| compound | symmetry | system | theory | result |
|---|---|---|---|---|
| nickel indium telluride NiIn2Te4 | P-3m1 | - | r²SCAN | crystal density 5.81 g/cc; energy above the lowest-energy combination of other phases 44 meV/atom; cohesive energy per atom 2.99 eV per atom |
| niobium oxide NbO2 | P-4 | - | GGA-PBEsol | magnetic moment 0.0 μB per atom |
| Nb15Al3Sn2 intermetallic | R-3 | (11-23) slab | r²SCAN | surface energy 2.2 J m⁻² |
| S | P4/n | - | rev-vdW-DF2 | magnetic moment 0.0 μB per atom |
| scandium copper gallium carbide Sc6CuGaC2 | Fm-3m | - | r²SCAN | cell volume per atom 18 A^3/atom |
| cobalt copper hydride Co3Cu2H3 | I4/mmm | - | r²SCAN | crystal density 8.04 g/cc; energy above the lowest-energy combination of other phases 102 meV/atom; cohesive energy per atom 3.52 eV per atom; DOS at E_F 0.18 per eV per atom |
| titanium zinc silicide Ti2Zn3Si | P2/m | - | r²SCAN | magnetic moment 0.0 μB per atom |
| FeGa2Sn intermetallic | P4/nmm | - | r²SCAN | crystal density 7.32 g/cc; energy above the lowest-energy combination of other phases 81 meV/atom; cohesive energy per atom 3.40 eV per atom; DOS at E_F 0.35 per eV per atom |